We ran RPBE//rev-vdW-DF2 on the reaction Ru(dmbd)(CO)3* + O* → Ru(CO)3* + CH3C(CH2)C(CH2)(CH3)O* on Ru(0001) precovered with 5.0 O per nm² (1.59 nm² cell, dmbd: 2,3-dimethylbutadiene) (remark: only an estimate, as no saddle converged; the clean surface's cell may differ in width; the clean surface's value is doubtful) and found that its change in transition-state energy from the clean surface, with both energies relative to the gas is 2.03 eV.
We ran optB88-vdW//rev-vdW-DF2 on the formation of HCOO* and H* from HCOOH* on the Mo(110) slab with Cp preadsorbed at a surface density of 2.3 nm⁻² (surface cell area 1.75 nm²) (remark: the same calculation in rev-vdW-DF2 missed its lab check on clean surfaces' barriers; the clean surface's cell may differ in width) and found that its change in transition-state energy from the clean surface, with both energies relative to the gas is -0.07 eV.